## a-AlMgSiOx (Al:Mg:Si = 54:23:23)
r2SCAN+rVV10 results
remark: a learned potential made the glass
density: 2.900 g/cm³
Young's modulus: 119 GPa
mean coordination of the cations: 4.44
mean bond length: 1.823 Å
formation energy: -3.10 eV/atom

## a-AlSiTaOx (Al:Si:Ta = 58:24:18)
r2SCAN+rVV10 results
remark: a learned potential made the glass
density: 4.073 g/cm³
Young's modulus: 117 GPa
mean coordination of the cations: 4.60
mean bond length: 1.803 Å
formation energy: -3.09 eV/atom

## a-Si–Te–Se (19 at.% Si, 26.7 at.% Te and 54.3 at.% Se)
a learned potential results
density: 4.050 g/cm³
number density: 29.64 atoms/nm³
mean coordination: 2.414

## amorphous yttrium zirconium oxide (Zr/(Y+Zr) = 0.24)
r2SCAN+rVV10 results
remark: a learned potential made the glass
density: 5.183 g/cm³
Young's modulus: 109 GPa
mean coordination of the cations: 6.18
mean bond length: 2.248 Å
formation energy: -3.78 eV/atom

## a-SnAlInGaOx (Sn:Al:In:Ga = 34:32:20:14)
r2SCAN+rVV10 results
remark: a learned potential made the glass
density: 5.602 g/cm³
Young's modulus: 132 GPa
mean coordination of the cations: 5.24
mean bond length: 1.992 Å
formation energy: -2.22 eV/atom

## amorphous Ge33Si33Te34
r2SCAN+rVV10 results
remark: a learned potential made the glass
density: 4.594 g/cm³
Young's modulus: 47.1 GPa
mean coordination: 3.32
mean bond length: 2.509 Å
formation energy: 0.107 eV/atom

## a-Si-O-N (N/(N+O) = 0.2)
a learned potential results
density: 2.425 g/cm³
number density: 72.92 atoms/nm³
mean coordination of the cations: 3.992

## a-As–Se–S (26 at.% As, 69 at.% Se and 5 at.% S)
r2SCAN+rVV10 results
remark: a learned potential made the glass
density: 4.213 g/cm³
Young's modulus: 12.2 GPa
mean coordination: 2.26
mean bond length: 2.392 Å
formation energy: 0.00829 eV/atom